DFT results

HISS+SOC predicts that In5As4Sb (#119) has a calculated smallest direct gap of 0.416 eV and a hole mass (harmonic mean over directions) of 0.069 m_e.
HSE predicts that Mg2SeTe (#122) (under 1.5 GPa pressure) has a calculated smallest direct gap of 3.370 eV.